Nb3Ta8 (space group C2/m, monoclinic) by HSE06 (remark: doubtful: it includes the strain energy of another functional's geometry) => formation energy 0.00 eV/atom
MoNbSe6W (space group Cm, monoclinic), nanosheet, 1 layer by r²SCAN+D3(BJ) => formation energy -0.68 eV/atom
CuNi4Se8 (space group F-43m, cubic) by r2SCAN => formation energy -0.32 eV/atom
CaMg6Y2 (space group P6/mmm, hexagonal) by r²SCAN-L (remark: doubtful: it includes the strain energy of another functional's geometry) => formation energy -0.06 eV/atom
Pb4SSe4Sn (space group I4/m, tetragonal) by PET-OMat-S (machine-learned potential) => formation energy -0.53 eV/atom
Mo3Os2Te8W (space group P1, triclinic) by r2SCAN => formation energy -0.26 eV/atom
Ag3Al2InSe6 (space group I-4, tetragonal) by OFR2 (remark: doubtful: it includes the strain energy of another functional's geometry) => formation energy -0.58 eV/atom
NbMoN (space group P4/nmm) by r2SCAN => formation energy -0.90 eV/atom
Hg2S6SeTeZn6 (space group Imm2, orthorhombic) by r2SCAN => formation energy -0.70 eV/atom
Na2SSb2Se3 (space group Pm, monoclinic) by LAK (remark: doubtful: it includes the strain energy of another functional's geometry) => formation energy -0.67 eV/atom
AlMg3Zn (space group C2/m, monoclinic) by PBEsol => formation energy 0.02 eV/atom
Ca2Se2SiTe2 (space group Cmmm, orthorhombic) by HSE06 (remark: doubtful: it includes the strain energy of another functional's geometry) => formation energy -1.01 eV/atom